Formula	Space group	System	Functional	Remark	Result
In2GaAlP4	P3m1	P = 8 GPa	hybrid DFT (HSE06)	-	atomic volume 21.1 A^3/atom
GeSiC2	R3m	at 5 GPa	r2SCAN50	-	calculated band gap 3.35 eV
Au2HgGeS2Se2	C2	-	DFT (r2SCAN)	without LO-TO splitting	highest-frequency Γ mode without LO–TO splitting 382 cm-1
Li2SiSe3	Cc	-	hybrid DFT (HSE06)	-	density 3.367 g/cm³; average nearest-neighbor distance ⟨d_NN⟩ 2.337 Å; cell parameter a 6.842 Å; lattice parameter b 12.53 Å; length of lattice vector c 6.598 Å; lattice angle β of the conventional cell 103.5 degrees